According to DFT (LDA), CdZn2S3 (I-4m2) has a calculated VBM–CBM gap of 1.77 eV.